DFT results

Ca₂LiSi₃ (Pnnm)
functional: r²SCAN
ħω_p: 2.53 eV
square root of the mean-square Fermi velocity: 5.57 ×10⁵ m/s
bulk resistivity × electron mean free path: 43.0 ×10⁻¹⁶ Ω m²
lowest free-carrier plasma energy: 0.62 eV
maximum Drude plasma frequency: 3.84 eV
figure of merit ρλ along the optimal transport axis: 18.6 ×10⁻¹⁶ Ω m²